DFT results

According to r2SCAN+rVV10, P42/mnm GeO2(100) on P21/c ZrO2(110) has an interfacial work of separation of 0.87 J m⁻², a shortest nearest-neighbour distance across the interface of 1.81 Å and an interfacial dipole of 1.99 eV.
At the r2SCAN+rVV10 level, bilayer FePS$_3$ (remark: this method failed a lab check: work of separation) shows a work of adhesion of 0.269 J m⁻².
According to r2SCAN+rVV10, Fm-3m LiBr(110) on C2/c ZnSiO3(110) has an interfacial work of separation of 0.81 J m⁻², a shortest nearest-neighbour distance across the interface of 1.84 Å and an interfacial dipole of -0.74 eV.
According to r2SCAN+rVV10, MoC(11-20)/Ag$_2$ZnSnS$_4$(103) (remark: this method failed a lab check: work of separation) has an interfacial work of separation of 2.42 J m⁻².
According to r2SCAN+rVV10, the Pb(111)/Mo$_2$N(001) interface has an interfacial work of separation of 1.70 J m⁻², a work of adhesion (capped at twice the metal surface energy) of 0.93 J m⁻², a contact angle (CA) of 0 ° and an interlayer distance at the interface of 2.40 Å.
At the r2SCAN+rVV10 level, SrMg$_2$Sb$_2$(0001)/triclinic HfZrO$_4$(110) [baddeleyite (110)] shows an interfacial work of separation of 1.19 J m⁻², a shortest nearest-neighbour distance across the interface of 1.93 Å and an interfacial dipole of 0.96 eV.
According to r2SCAN+rVV10, TaSi$_2$(0001)/InAs(110) (remark: this method failed a lab check: work of separation) has an interfacial work of separation of 1.58 J m⁻².
According to r2SCAN+rVV10, CuGaS$_2$(110)/YAlO$_3$(100) has an interfacial work of separation of 1.34 J m⁻², a shortest nearest-neighbour distance across the interface of 1.91 Å and an interfacial dipole of 1.25 eV.
At the r2SCAN+rVV10 level, CuAl(001)/Zr$_3$O(10-11) shows an interfacial work of separation of 3.36 J m⁻², a shortest nearest-neighbour distance across the interface of 2.54 Å and an interfacial contact potential of 1.61 eV.
At the r2SCAN+rVV10 level, ZrSe$_3$(001)/cubic LaAlO$_3$(110) shows an interfacial work of separation of 0.46 J m⁻², a shortest nearest-neighbour distance across the interface of 3.32 Å and an interfacial dipole of -0.35 eV.
According to r2SCAN+rVV10, the Sb(0001)/MgO(001) interface (remark: this method failed a lab check: a work of adhesion's change between two substrates) has an interfacial work of separation of 0.32 J m⁻², a work of adhesion (capped at twice the metal surface energy) of 0.32 J m⁻² and a contact angle (CA) of 86 °.
According to r2SCAN+rVV10, Cu(111) on LiTaO3(10−10) (lithium niobate structure) (remark: this method failed a lab check: a work of adhesion's change between two substrates) has an interfacial work of separation of 1.01 J m⁻², a work of adhesion (capped at twice the metal surface energy) of 1.01 J m⁻² and a contact angle (CA) of 117 °.
According to r2SCAN+rVV10, Mo(110) on WO3(−101) (monoclinic tungsten trioxide structure) (remark: this method failed its lab check) has an interfacial work of separation of 1.42 J m⁻², a work of adhesion (capped at twice the metal surface energy) of 1.42 J m⁻² and a contact angle (CA) of 125 °.
At the r2SCAN+rVV10 level, TiSi$_2$(010) (Cmcm)/RuGa$_2$(010) (remark: this method failed a lab check: work of separation) shows an interfacial work of separation of 3.23 J m⁻².
According to r2SCAN+rVV10, TaN(10-11) (P-6m2)/BaO$_2$(001) (remark: this method failed a lab check: work of separation) has an interfacial work of separation of 6.95 J m⁻².
According to r2SCAN+rVV10, Fm-3m CoSi2(111) on Fm-3m GeTe(111) (remark: this method failed a lab check: work of separation) has an interfacial work of separation of 0.86 J m⁻².